Calculated properties

| formula | space group | case | observed | theory | remark | result |
|---|---|---|---|---|---|---|
| Mg2Rh | P-62m | Ag substituting for Mg (12-fold site), 1 in 18 | - | r2SCAN meta-GGA | - | mean density of states in a window of roughly ±0.4 eV centred on EF 0.345 states/eV per atom |
| Ti4InN2S | P-6m2 | neutral Ti vacancy (site 2 of 2), 32-atom cell | - | AM05 | - | mean density of states in a window of roughly ±0.4 eV centred on EF 0.485 states/eV per atom |
| InGa₅AlAs₇ | R3m | - | - | HSE06 hybrid DFT | - | calculated largest spacing between adjacent energy levels near the Fermi level 1.044 eV; calculated electronic gap between occupied and empty levels 1.044 eV |
| ZrCoSi(100) | P4/nmm | 9.3 Å thick | - | DFT-LDA | - | mean density of states in a window of roughly ±0.2 eV centred on EF 0.746 states/eV per atom |
| Ti2Ta2Zn | Fmmm | (100) surface, 6.9 Å film | - | r2SCAN+SOC | - | mean density of states in a window of roughly ±0.2 eV centred on EF 1.299 states/eV per atom |
| ScBiO₃(001) | P2₁/c | 7.5 Å thick | - | r2SCAN+rVV10 | - | conduction band minimum below the vacuum level 2.4 eV |
| Fe₅Mn₂Ni₅ | C2/m | - | - | DFT (PBEsol) | doubtful | cell volume per atom 11 Å^3/atom |
| antiperovskite Mn4N | Pm-3m | - | ordered moment = 0.9 μB (for Mn, face-centre Mn site, antiparallel to corner Mn) | AM05 | - | mean density of states in a window of roughly ±0.4 eV centred on EF 1.228 states/eV per atom; spin polarization ratio near the Fermi energy 10.58 %; maximum site-projected spin moment 3.655 μ_B |
| NbIr₃ | P6₃/mmc | - | NbIr3 (L12, Pm-3m): density = 18.8 g/cm³ | r2SCAN meta-GGA | - | crystal density 18.75 g/cm^3; mean distance to the closest neighbouring atom 2.735 Å; lattice constant a 5.544 Å; c-axis length 4.455 Å; average distance between Nb and its 12 nearest neighbours 2.765 Å |
| Sn4S5SeTe2 | Pm | P substituting for S (site 3 of 5), 1 in 10 | - | rVV10 | - | mean density of states in a window of roughly ±0.4 eV centred on EF 0.309 states/eV per atom |
| LaGe(100) | Cmcm | 6.8 Å thick | - | HSE06 hybrid DFT | - | work function Φ 3.5 eV |
| Sr2CaMoN4 | Pmn21 | neutral Sr vacancy, 32-atom cell | - | HSE06 hybrid DFT | - | calculated largest spacing between adjacent energy levels near the Fermi level 2.095 eV; calculated electronic gap between occupied and empty levels 0.267 eV; total spin moment ms of the cell 2 μ_B; maximum site-projected spin moment 0.448 μ_B |
| MgCu₂V₂O₈ | C2/m | Hf_V, 1 of 4 replaced | - | HISS | not the ground state | total spin moment ms of the cell 3 μ_B; maximum site-projected spin moment 0.755 μ_B |
| Pb₄SnS₄Se(010) | Imm2 | 5.9 Å thick | - | HSE06 hybrid DFT | - | ionisation energy 4.7 eV |
| Ti3VPdSi3 | Pm | - | - | r2SCAN-L | - | mean density of states in a window of roughly ±0.4 eV centred on EF 0.895 states/eV per atom |
| TaTi3C4 | Pm-3m | - | - | r2SCAN meta-GGA | - | lattice constant a 4.366 Å |
| Ca₄InSnGe₄ | P4/m | - | - | r2SCAN meta-GGA | - | cell volume per atom 24 Å^3/atom |
| Cd₂HgSe₃ | R3 | Cd_Hg⁰ (site 2 of 2), pure-element reservoirs, 24-atom supercell | - | DFT (PBEsol) | - | E_form -0.7 eV |
| WIr₂Al(110) | P4/mmm | 8.0 Å thick | - | r2SCAN meta-GGA | - | work function Φ 4.9 eV |
| Bi₃SbTe₆(010) | P2₁/m | 4.3 Å thick | - | DFT (PBEsol) | - | ionisation energy 5.0 eV |
| Ta₂TiSi₃C₆ | P3m1 | B_C (site 5 of 6), 1 of 18 replaced | - | PET-OMAD-S (machine-learned potential) | - | substitution energy E_sub 1.4 eV |
| Pb₅SnS₂Te₄ | Pm | Pb_Te⁰ (site 3 of 4), pure-element reservoirs, 24-atom supercell | - | DFT-LDA | doubtful: it includes the strain energy of another functional's geometry | E_form 2.2 eV |
| Zr₃NbSe₈ | R-3m | freestanding sheet, 1 ML | - | r2SCAN+D3(BJ) | - | formation energy per atom -1.3 eV/atom |
| anorpiment (As₂S₃) | - | Cd_As (site 1 of 4), 1 of 16 replaced | - | rVV10 | - | substitution energy E_sub 0.7 eV |
| LaPt4 | I4/mmm | - | - | optB88-vdW | doubtful: it includes the strain energy of another functional's geometry | formation energy per atom -0.6 eV/atom |
| Ti3InN | Pm-3m | Sn substituting for Ti, 16.7% Sn | - | WC | - | calculated electronic gap between occupied and empty levels 0.000 eV |
| MnCo6P4 | P-6m2 | neutral Co vacancy (11-fold site), 33-atom cell, from the pure elements | - | PET-OMat-S (machine-learned potential) | - | E_form 1.3 eV |
| CsCdInP₂(100) | C2/m | 6.8 Å thick | - | HSE06 hybrid DFT | - | calculated energy gap 1.5 eV |
| CaMg₂Cu₂(100) | I4/mmm | 6.2 Å thick | - | r2SCAN+D3(BJ)-ATM | - | mean density of states in a window of roughly ±0.2 eV centred on EF 0.446 states/eV per atom |
| CaMn2Bi2 | P21/m | (010) surface, 4.0 Å film | - | DFT (PBEsol) | not the ground state | net magnetic moment μ 1.6 μ_B/atom |
| AlSb | F-43m | V substituting for Al, 1 in 16 | - | HSE06 hybrid DFT | - | substitution energy E_sub 0.8 eV |
| NiSnSb | R-3m | Bi_Sb, 1 of 8 replaced | - | optB88-vdW | - | mean density of states in a window of roughly ±0.4 eV centred on EF 0.512 states/eV per atom |